Simulation summary

| compound | space group | case | functional | remark | electron effective mass m* [mₑ] |
|---|---|---|---|---|---|
| Ag2MgHgAs2S6 | P1 | uniaxial [100] strain of +1.5%, laterally clamped | PBEsol | - | 0.43 |
| InAlN2 | P3m1 | - | LAK | - | 0.19 |
| MgCdZn4O6 | P2/m | - | r2SCAN | - | 0.22 |
| SnO | - | sheet, +4% uniaxial strain in its plane, at right angles to a shortest lattice vector, other dimensions held | WC | - | 0.45 |
| Cd2MgSeTe2 | P3m1 | - | PBE | - | 0.08 |
| GaAl4P3As2 | Imm2 | (001)-plane biaxial strain: +1% | PBE | - | 0.36 |
| Al2AsP | P21/m | on the lattice of Ga2AsP | PBE | doubtful | 0.21 |
| BaSrSnTiO6 | Pmm2 | - | PW91 | - | 0.53 |
| indium monoiodide (InI) | - | two-dimensional (2D) nanosheet, strained -1.6% along both in-plane axes | PBEsol | - | 0.22 |
| elpasolite Cs2KInF6 | - | - | PBEsol | - | 0.53 |
| CdZn3S4 | P3m1 | +3% biaxial strain in the (0001) plane | PBEsol | - | 0.15 |
| C5Si | P3m1 | -0.75% biaxial strain in the (0001) plane | r2SCAN | - | 0.42 |
| MgZnO2 | Cm | +1% biaxial strain in the (010) plane | PBEsol | - | 0.26 |
| calcite-type zinc(II) carbonate | - | - | r2SCAN | - | 0.69 |
| MgCdZn2O4 | Pm | +2% uniaxial strain along [001] | LDA | - | 0.16 |
| YZnGaO4 | R3m | (10-10)-plane biaxial strain: -0.8% | PBEsol | - | 0.35 |
| Pb3ZrTi2O9 | Pmm2 | (001)-plane biaxial strain: +2% | r2SCAN | doubtful | 1.23 |
| SiAs2O7 | P6_3/m | fixed SiP2O7 cell | PBE | - | 0.54 |
| monoclinic caustic soda | - | (001)-plane biaxial strain: +2% | PBE | - | 0.48 |
| HfSiC2 | R3m | - | r2SCAN | doubtful | 0.64 |
| Mg2GaIn3O8 | R-3m | - | PBEsol | - | 0.25 |
| Pb3SnZr2O9 | Cmmm | at 12 GPa | r2SCAN | doubtful | 0.30 |
| SnSO5 | Pnma | on the lattice of TiSO5 | PBE | - | 0.52 |
| GeSi5 | P2/m | at 2 GPa | GFN1-xTB (tight binding) | - | 0.38 |